Computed values

Formula & Space group & Functional & Remark & Magnetic moment [μB per atom] \\
\hline
tetragonal PbTeO$_{3}$ & P4$_{1}$ & r2SCANh & - & 0.0 \\
ScInS3 & I41/amd & HSEsol & - & 0.0 \\
trigonal In$_{2}$Bi$_{2}$Se$_{5}$ & P-3m1 & r2SCAN+rVV10 & - & 0.0 \\
tetragonal V$_{2}$YLaO$_{8}$ & I-4m2 & hybrid DFT (HSE06) & - & 0.0 \\
FeCo3Al2 & P4/mmm & r2SCAN+rVV10 & - & 0.9 \\
orthorhombic AlZn$_{2}$O$_{2}$N & Cmc2$_{1}$ & DFT (r2SCAN) & - & 0.0 \\
cubic Cu$_{3}$PtHo$_{4}$ & Im-3m & DFT (r2SCAN) & 4f moments left out & 0.0 \\
rhombohedral Mg$_{2}$BaLi$_{2}$Si$_{2}$ & R-3m & rev-vdW-DF2 & - & 0.0 \\
Sr6ScGa(BO3)6 & R-3 & DFT (r2SCAN) & - & 0.0 \\
rhombohedral ScLa$_{4}$Te$_{5}$ & R-3m & r2SCAN+rVV10 & - & 0.0 \\
trigonal CuNi$_{2}$Co$_{2}$ & P-3m1 & DFT (r2SCAN) & the magnetic order is undecided & 0.0 \\
Er3Tl4 & R-3 & DFT (r2SCAN) & 4f moments left out & 0.0 \\
Cu4HgIn intermetallic & F-43m, #216 & DFT (r2SCAN) & - & 0.0 \\
Nb5Cu4Si4 & I4/m & DFT (r2SCAN) & - & 0.0 \\
spinel MgLu$_{2}$S$_{4}$ & - & DFT (r2SCAN) & - & 0.0 \\
orthorhombic Mg$_{2}$SrO$_{3}$ & Cmc2$_{1}$ & r2SCAN0 & - & 0.0 \\
tetragonal Cr$_{5}$SiB$_{2}$ & I4/mcm & DFT (r2SCAN) & - & 0.0 \\
hexagonal Zn$_{3}$Pm & P6$_{3}$/mmc & DFT (r2SCAN) & 4f moments left out & 0.0 \\
cubic MnU & Fd-3m & DFT (PBEsol) & - & 0.5 \\
InSb4Te7 & P-3m1 & DFT (r2SCAN) & - & 0.0 \\
rock-salt YP & Fm-3m & r2SCAN+rVV10 & - & 0.0 \\
mercury beryllium telluride (HgBeTe2) & I-42d, #122 & DFT (r2SCAN) & - & 0.0 \\
Zr3Mo3P2N & P-62m & DFT (r2SCAN) & - & 0.0 \\
hexagonal GaErO$_{3}$ & P6$_{3}$cm & r2SCANh & 4f moments left out & 0.0 \\